We ran PBEsol on tetragonal Mg3Cd2ZnS6 (P-4m2, #115) and found that its lowest optical phonon at the zone centre (negative if imaginary) is 41.52 cm⁻¹, its mean electronic relative permittivity is 5.066, its mean lattice thermal conductivity at 300 K is 8.234 W/(m K), its lattice thermal conductivity across the c axis at 300 K is 9.643 W/(m K), its lattice thermal conductivity along the c axis at 300 K is 5.418 W/(m K) and its mean lattice thermal conductivity at 300 K with a single isotope of each element is 8.476 W/(m K).
When tetragonal B2PAs (P-4m2, #115) (-0.75% biaxial strain in the (100) plane) is calculated with PET-OMat-S (machine-learned potential), the lowest optical phonon at the zone centre (negative if imaginary) is 252.9 cm⁻¹.
When monoclinic ZnTeO4 (P2/c, #13) (+3.6% biaxial strain in the (010) plane) is calculated with r2SCAN, the lowest optical phonon at the zone centre (negative if imaginary) is 107.9 cm⁻¹.
We ran rVV10 on Sb4S3SeTe2 (R3m) and found that its lowest optical phonon at the zone centre (negative if imaginary) is 15.49 cm⁻¹.
We ran PBEsol on monoclinic NbMoSi4 (C2/m, #12) (at 1.5 GPa) and found that its lowest optical phonon at the zone centre (negative if imaginary) is 198.0 cm⁻¹.
We ran r2SCAN on rhombohedral SnCd3SSe3 (R3m, #160) and found that its lowest optical phonon at the zone centre (negative if imaginary) is 47.59 cm⁻¹.
We ran r2SCAN on tetragonal GaAl2N3 (I-4m2, #119) (+1.6% uniaxial strain along [100]) and found that its lowest optical phonon at the zone centre (negative if imaginary) is 224.2 cm⁻¹, its mean lattice thermal conductivity at 300 K is 122.6 W/(m K), its lattice thermal conductivity across the c axis at 300 K is 143.3 W/(m K) and its mean lattice thermal conductivity at 300 K with a single isotope of each element is 128.3 W/(m K).
We ran PBEsol on rhombohedral CuGeSbTe (R3m, #160) and found that its lowest optical phonon at the zone centre (negative if imaginary) is 38.91 cm⁻¹.
When zinc-blende magnesium selenide (+1.5% biaxial strain in the (001) plane) is calculated with PBEsol, the lowest optical phonon at the zone centre (negative if imaginary) is 261.6 cm⁻¹, the mean electronic relative permittivity is 4.769, the long-wavelength refractive index (mean over directions) is 2.184 and the birefringence (extraordinary less ordinary index) is -0.006. In experiments on unstrained MgSe (phase not stated), the refractive index is 2.42 (at 589 nm). In experiments on unstrained MgSe (rock salt, Fm-3m), the electronic permittivity is 5.9.
We ran HSE06 on trigonal YAgSe2 (P-3m1, #164) and found that its lowest optical phonon at the zone centre (negative if imaginary) is 33.06 cm⁻¹.
When tetragonal hafnium orthosilicate (I41/amd, #141) (at 20 GPa) is calculated with PBEsol, the lowest optical phonon at the zone centre (negative if imaginary) is -27.49 cm⁻¹.
We ran LDA on tetragonal CuZnHgBTe4 (I-4, #82) and found that its lowest optical phonon at the zone centre (negative if imaginary) is 35.09 cm⁻¹.